With HSEsol, we obtain for Sc4GeO8 (100) in C2/m (15.1 Å film) an ionization potential of 9.01 eV. Calculations on ordered In0.5Ga0.5As0.5Sb0.5 (010) in Cm (10.8 Å film) with DFT (LDA) yield an ionization potential of 4.84 eV. With DFT-PBEsol, we obtain for ordered Mg0.8Zn0.2Se (100) in I-4m2 (4.1 Å film) an ionization potential of 6.16 eV. With DFT (r2SCAN), we obtain for Bi substituting for Te in a sheet of Te2SeO7 (1 in 8) an ionization potential of 8.42 eV. With HSEsol, we obtain for a sheet of VCdI4 an ionization potential of 6.29 eV. With DFT (r2SCAN), we obtain for the (010) surface of SrTlO2Br in P21/m (6.5 Å film) an ionization potential of 5.56 eV. With WC, we obtain for TlKCl2 (110) in Fm-3m (8.0 Å film) an ionization potential of 5.61 eV. Calculations on a freestanding sheet of LaOAt with hybrid DFT (HSE06) yield an ionization potential of 6.58 eV.